First-principles data

Formula	Space group	System	Functional	Remark	Result
Ni₂PdCo	C2/m	-	PBE	-	net magnetization 0.87 μB/atom
CoRuSi₂ (110)	P4/mmm	4.1 Å film	optB88-vdW	doubtful: it includes the strain energy of another functional's geometry	surface energy 1.39 J m⁻²
MoTaS₄	P-6m2	Nb atom occupying a Mo lattice site, 1 in 4	PBE+D3(BJ)	doubtful	average DOS within approximately ±0.4 eV of the Fermi level 0.449 states/eV per atom
GaInN₂	I-42d	Cd atom occupying a Ga lattice site, 1 in 8	r²SCAN	-	substitution energy 3.65 eV